Calculated properties

LaCu2Si (R-3m), keeping the LaNi2Si lattice by PBEsol -> density of states N(E) averaged over approximately EF ± 0.2 eV 0.579 states/eV per atom, average Fermi velocity 4.751 10⁵ m/s
Pt2CdGa (P4/mmm) by PBEsol -> density of states N(E) averaged over approximately EF ± 0.2 eV 0.279 states/eV per atom, average Fermi velocity 8.488 10⁵ m/s, Hill shear modulus 45.77 GPa, E_Hill 126.5 GPa, elastic stiffness c11 246.9 GPa, elastic stiffness c12 121.9 GPa
YIr (P63/mmc) by HSE03 (remark: doubtful: it relaxed to a cell whose proportions differ from the given one's by over 8%) -> density of states N(E) averaged over approximately EF ± 0.2 eV 0.509 states/eV per atom, average Fermi velocity 3.397 10⁵ m/s, Hill shear modulus 34.98 GPa, E_Hill 95.11 GPa, elastic stiffness c11 146.8 GPa, elastic stiffness c12 70.48 GPa
Sr2ZnGa3Al4 (P-4m2), keeping the La2ZnGa3Al4 lattice by HISS -> density of states N(E) averaged over approximately EF ± 0.2 eV 0.147 states/eV per atom
HfMoGe4 (C2/m) by r2SCAN -> density of states N(E) averaged over approximately EF ± 0.2 eV 0.292 states/eV per atom
In2Se (indium(I) selenide) (C2/m) by HSEsol (remark: doubtful: this method may have relaxed the cell to another structure than the given one) -> density of states N(E) averaged over approximately EF ± 0.2 eV 0.190 states/eV per atom
CaLaIrCu (P3m1) by PBEsol -> density of states N(E) averaged over approximately EF ± 0.2 eV 0.535 states/eV per atom, average Fermi velocity 4.516 10⁵ m/s, Hill shear modulus 26.12 GPa, E_Hill 69.89 GPa, elastic stiffness c11 101.8 GPa, elastic stiffness c12 54.98 GPa
MnCuSe2 (P-4m2) by SCAN+rVV10 -> density of states N(E) averaged over approximately EF ± 0.2 eV 0.387 states/eV per atom, average Fermi velocity 4.035 10⁵ m/s, spin polarisation in the vicinity of the Fermi level 100 %, highest spin moment of any atom 3.983 μ_B
AuCu6Si (P-6m2) by WC (remark: doubtful) -> density of states N(E) averaged over approximately EF ± 0.2 eV 0.336 states/eV per atom
PbO2 (lead dioxide) (I41/amd), +3% (100) biaxial strain by LDA -> density of states N(E) averaged over approximately EF ± 0.2 eV 0.539 states/eV per atom, total energy per atom referenced to zero strain 16.44 meV atom⁻¹, average of the two in-plane principal stresses (tension taken as positive) 5.354 GPa
Y2ScAl6 (P6/mmm), on the lattice of Y2ScGa6 by r2SCAN (remark: doubtful) -> density of states N(E) averaged over approximately EF ± 0.2 eV 0.491 states/eV per atom
Ca2HfZrSbP3 (Pm), under biaxial strain of +1% in the (001) plane, other dimensions fixed by vdW-DF3-opt2 -> density of states N(E) averaged over approximately EF ± 0.2 eV 0.178 states/eV per atom